Within PBEsol, SrCaIn2Al2TeSe7 in P1, no. 1 is found to have an enthalpy of mixing ΔH_mix from the P422 end members SrCaIn2Al2Te8 and SrCaIn2Al2Se8 of 6.976 meV/atom. SrCaIn2Al2Te5Se3 in P1 was studied in LDA (remark: doubtful: it includes the strain energy of another functional's geometry), where its enthalpy of mixing ΔH_mix from the P422 end members SrCaIn2Al2Te8 and SrCaIn2Al2Se8 equals 17.43 meV/atom.